| Crystal | Space group | Theory | Remark | Result |
|---|---|---|---|---|
| B2 CoZr | - | DFT (r2SCAN) | - | rms atomic displacement of zirconium per Cartesian direction at 0 K 0.036 Å; rms atomic displacement of cobalt per Cartesian direction at 0 K 0.043 Å |
| alpha-PtO2 | P63mc | r²SCAN and r²SCAN+rVV10 | - | largest linear electro-optic coefficient 0.92 pm/V; max. electro-optic FOM (n³r) 11.8 pm/V; largest electro-optic n³r normalised to the permittivity along the field 2.11 pm/V |
| BaCa(O2)2 | P-1 | DFT (r2SCAN) | has imaginary modes | phonon ω_min (imaginary modes negative) -114 1/cm; upper limit of the phonon spectrum 930 1/cm |
| CdMg5S6 | C2/m | DFT (r2SCAN) | - | root mean square displacement (RMSD) of S along the crystallographic a axis at 298 K 0.084 Å; RMS atomic displacement (S, b axis, 298 K) 0.083 Å; square root of the c-axis mean-square displacement (MSD) of S at 298 K 0.084 Å |